Computed values

Crystal	Symmetry	System	Functional	Result
lutetium copper zinc telluride (LuCuZn2Te4)	R3m, #160	-	r2SCAN with spin-orbit coupling	r²SCAN spin-splitting energy ΔE at the CBM 0.000 meV; r2SCAN k-linear spin-splitting coefficient at the CBM 0.24 eV Å; Rashba-like share of the spin pattern at the bottom of the conduction band (r2SCAN meta-GGA) 61 %; fraction of the CBM spin texture along a single axis (r2SCAN) 99 %; overall weight of one spin axis in the CB-edge spin texture with the r2SCAN meta-GGA 44 %; valence-band-edge valley splitting calculated with r²SCAN 0.000 meV
barium copper indium sulfide (BaCuInS3)	Cmcm, #63	-	vdW-DF3-opt2	net spin moment 0.00 Bohr magnetons per atom
(010)-oriented Ga3AsS3 surface	Pmn21, #31	-	r2SCAN+rVV10	γ_surf 0.73 J m⁻²
CdZrTe2I2	P-3m1	gap: HSE06, wavelength: 193, period: 100, width: 30, height: 150	Meep, on r2SCAN+D4 with the gap of HSE06	WGP extinction ratio at 193 nm 30.3 dB; pass-axis transmittance of the wire grid at 193 nm 27 %
lutetium copper oxide (LuCuO2)	P63/mmc, #194	-	an optimally tuned hybrid with spin-orbit coupling	calculated band gap 4.73 eV
Li2In3Sn3 intermetallic	Imm2, #44	(100) surface plane	DFT (r2SCAN)	γ_surf 0.59 J m⁻²
Cs2TiSnW2O16As2	P3, #143	-	DFT (r2SCAN)	formation energy from the elements -2.11 eV/atom
mercury zinc telluride (HgZn2Te3)	Imm2, #44	(310) surface plane	DFT (r2SCAN)	γ_surf 0.32 J m⁻²